crystal & system & theory & remark & result \\
\hline
amorphous indium gallium zinc oxide with an atomic ratio of In:Ga:Zn = 3:2:1 & In atom (bonded to 5 O; to 6 O without the defect; 3.89 Å from the defect) at an O vacancy with one H 2.8 Å away (charge -1; as H on metal; the missing O was bonded to 4 In; the metals nearest to the vacant site are In at 1.7 Å, In at 2.0 Å, In at 2.2 Å, In at 2.4 Å and Ga at 3.4 Å) & HSE06 on r2SCAN geometries & such values missed their lab check, which had only other elements; a learned potential made the glass; it may ionize in a larger cell; metals trap two of the electrons, and in HSE06 such forms are almost never as stable as charge +1 & quadrupole coupling constant C_Q of ¹¹⁵In 297 MHz \\
amorphous In-Zn oxide (In:Zn = 1:1) & In atom (bonded to 6 O at 2.08 to 2.27 Å), defect-free, quenched sample 7 & HSE06 on r2SCAN geometries & such values missed their lab check, which had only other elements; a learned potential made the glass & quadrupole coupling constant C_Q of ¹¹⁵In -224 MHz \\
amorphous In-Zn oxide (In:Zn = 5:1) & In atom (bonded to 5 O; 3.83 Å from the defect) at an O vacancy (charge 0; the missing O was bonded to 1 In and 2 Zn; nearest metals Zn at 1.6 Å, Zn at 1.6 Å, In at 1.8 Å, In at 3.1 Å and In at 3.6 Å) & HSE06 on r2SCAN geometries & such values missed their lab check, which had only other elements; a learned potential made the glass; the sign means little, as η is near 1 & quadrupole coupling constant C_Q of ¹¹⁵In 159 MHz \\
amorphous In2O3 & In atom (bonded to 6 O; 3.95 Å from the defect) at an O vacancy (charge +2; the missing O was bonded to 3 In; nearest metals In at 2.1 Å, In at 2.2 Å, In at 2.5 Å, In at 3.4 Å and In at 3.8 Å) & DFT-r2SCAN & such values missed their lab check, which had only other elements; a learned potential made the glass & quadrupole coupling constant C_Q of ¹¹⁵In 162 MHz; electric-field-gradient (EFG) asymmetry η 0.88 \\
amorphous oxide of In and Zn in the atomic ratio 2:1 & In atom (bonded to 6 O; 2.83 Å from the defect) at interstitial H (charge -1; as a hydroxyl; nearest metals In at 2.4 Å, In at 2.5 Å, Zn at 2.6 Å, In at 2.7 Å and In at 2.8 Å) & HSE06 on r2SCAN geometries & such values missed their lab check, which had only other elements; a learned potential made the glass; it may ionize in a larger cell; metals trap two of the electrons, and in HSE06 such forms are almost never as stable as charge +1; includes a lasting rearrangement of the glass & quadrupole coupling constant C_Q of ¹¹⁵In 168 MHz \\
amorphous oxide of In and Zn in the atomic ratio 1:3 & In atom (bonded to 5 O; to 6 O without the defect; 2.17 Å from the defect) at an O vacancy holding one H (charge -1; as H on metal; the missing O was bonded to 1 In and 3 Zn; nearest metals Zn at 1.5 Å, Zn at 1.9 Å, In at 2.2 Å, Zn at 2.7 Å and Zn at 2.9 Å) & HSE06 on r2SCAN geometries & such values missed their lab check, which had only other elements; a learned potential made the glass; it may ionize in a larger cell; metals trap two of the electrons, and in HSE06 such forms are almost never as stable as charge +1 & quadrupole coupling constant C_Q of ¹¹⁵In -279 MHz \\
amorphous indium gallium zinc oxide with an atomic ratio of In:Ga:Zn = 4:1:1 & In atom (bonded to 5 O; 3.62 Å from the defect) at interstitial H (charge +1; as a hydroxyl; nearest metals Zn at 2.3 Å, Ga at 2.5 Å, In at 2.6 Å, In at 3.4 Å and In at 3.4 Å) & LAK on r2SCAN geometries & such values missed their lab check, which had only other elements; a learned potential made the glass; includes a lasting rearrangement of the glass & quadrupole coupling constant C_Q of ¹¹⁵In -259 MHz \\
amorphous indium gallium zinc oxide with an atomic ratio of In:Ga:Zn = 3:1:1 & In atom (bonded to 5 O; 3.78 Å from the defect) at interstitial H (charge +1; as a hydroxyl; nearest metals Ga at 2.4 Å, In at 2.6 Å, In at 2.7 Å, Zn at 2.8 Å and In at 3.0 Å) & DFT-r2SCAN & such values missed their lab check, which had only other elements; a learned potential made the glass & quadrupole coupling constant C_Q of ¹¹⁵In -322 MHz; electric-field-gradient (EFG) asymmetry η 0.48 \\
amorphous In-Ga oxide (In:Ga = 3:1) & In atom (with a share of the trapped electrons; neighbours O at 2.08, 2.18 and 2.24 Å; nearest metal In at 2.97 Å; 1.56 Å from the defect) at an O vacancy (charge 0; the missing O was bonded to 3 In; nearest metals In at 1.6 Å, In at 2.2 Å, In at 2.6 Å, In at 2.8 Å and Ga at 3.0 Å) & HSE06 on r2SCAN geometries & such values missed their lab check, which had only other elements; a learned potential made the glass & quadrupole coupling constant C_Q of ¹¹⁵In -307 MHz; electric-field-gradient (EFG) asymmetry η 0.46 \\
amorphous In-Ga-Zn oxide (In:Ga:Zn = 10:1:1) & In atom (bonded to 5 O; 3.47 Å from the defect) at interstitial H (charge -1; as H on metal; nearest metals In at 1.7 Å, In at 2.0 Å, In at 3.1 Å, In at 3.5 Å and Ga at 3.7 Å) & HSE06 on r2SCAN geometries & such values missed their lab check, which had only other elements; a learned potential made the glass; usually not the lowest form at this charge & quadrupole coupling constant C_Q of ¹¹⁵In 317 MHz \\
amorphous indium gallium zinc oxide with an atomic ratio of In:Ga:Zn = 1:3:6 & In atom (bonded to 5 O at 2.00 to 2.31 Å), defect-free, quenched sample 8 & HSE06 on r2SCAN geometries & such values missed their lab check, which had only other elements; a learned potential made the glass & quadrupole coupling constant C_Q of ¹¹⁵In -403 MHz \\
amorphous oxide of In and Zn in the atomic ratio 1:2 & In atom (bonded to 6 O; 3.96 Å from the defect) at an O vacancy (charge +2; the missing O was bonded to 2 In and 2 Zn; nearest metals Zn at 2.2 Å, Zn at 2.7 Å, In at 2.8 Å, In at 3.0 Å and Zn at 3.1 Å) & LAK on r2SCAN geometries & such values missed their lab check, which had only other elements; a learned potential made the glass & quadrupole coupling constant C_Q of ¹¹⁵In 147 MHz \\
amorphous indium gallium zinc oxide with an atomic ratio of In:Ga:Zn = 1:2:1 & In atom (bonded to 6 O at 2.15 to 2.30 Å), defect-free, quenched sample 6 & HSE06 on r2SCAN geometries & such values missed their lab check, which had only other elements; a learned potential made the glass & quadrupole coupling constant C_Q of ¹¹⁵In 209 MHz \\
amorphous oxide of In and Ga in the atomic ratio 1:2 & In atom (bonded to 6 O; 3.79 Å from the defect) at an O vacancy holding two H (charge +2; as one H on metal and a hydroxyl; the missing O was bonded to 3 Ga; nearest metals Ga at 2.0 Å, Ga at 2.1 Å, Ga at 2.3 Å, Ga at 2.8 Å and Ga at 3.1 Å) & LAK on r2SCAN geometries & such values missed their lab check, which had only other elements; a learned potential made the glass & quadrupole coupling constant C_Q of ¹¹⁵In -247 MHz \\
amorphous indium gallium zinc oxide with an atomic ratio of In:Ga:Zn = 2:1:2 & In atom (bonded to 5 O at 2.12 to 2.25 Å), defect-free, quenched sample 5 & HSE06 on r2SCAN geometries & such values missed their lab check, which had only other elements; a learned potential made the glass & quadrupole coupling constant C_Q of ¹¹⁵In -152 MHz \\
amorphous oxide of In and Ga in the atomic ratio 2:1 & In atom (bonded to 5 O; 3.58 Å from the defect) at interstitial H (charge -1; as a hydroxyl; nearest metals In at 2.6 Å, In at 2.6 Å, Ga at 2.8 Å, Ga at 2.9 Å and In at 2.9 Å) & DFT-r2SCAN & such values missed their lab check, which had only other elements; a learned potential made the glass; it may ionize in a larger cell; metals trap two of the electrons, and in HSE06 such forms are almost never as stable as charge +1; includes a lasting rearrangement of the glass; the sign means little, as η is near 1 & quadrupole coupling constant C_Q of ¹¹⁵In -102 MHz; electric-field-gradient (EFG) asymmetry η 0.95 \\